First-principles data

matlockite-type CaFCl, +3% biaxial strain in the (001) plane by r2SCAN meta-GGA (remark: doubtful) → hole mass (harmonic mean over directions) 1.756 m_e
magnesium cyanamide (space group R3̄m) by DFT (PBE) → hole mass (harmonic mean over directions) 1.229 m_e
Al3 As4 In1 (space group R3m) by DFT (PBEsol) → hole mass (harmonic mean over directions) 0.194 m_e, shear modulus (Hill average) 35.43 GPa, Young's modulus (Hill average) 90.45 GPa, elastic constant C11 121.2 GPa, elastic constant C12 43.66 GPa
ScInN2 (space group R-3m) by DFT (PBEsol) → hole mass (harmonic mean over directions) 0.400 m_e, shear modulus (Hill average) 121.3 GPa, Young's modulus (Hill average) 301.8 GPa, elastic constant C11 383.7 GPa, elastic constant C12 112.4 GPa
Al1 N3 Sc2 (space group I4/mmm), +1.5% uniaxial strain along [001] by revPBE → hole mass (harmonic mean over directions) 0.339 m_e, energy relative to the unstrained cell 1.934 meV/atom, uniaxial stress, positive in tension 3.846 GPa
antifluorite sodium telluride by DFT (PBEsol) → hole mass (harmonic mean over directions) 0.617 m_e
As2 Ca1 Zn2 (space group P3̄m1), at 2 GPa by WC → hole mass (harmonic mean over directions) 0.146 m_e
Li8 O6 Pt1 (space group R3̄) by GLLB-SC → hole mass (harmonic mean over directions) 3.139 m_e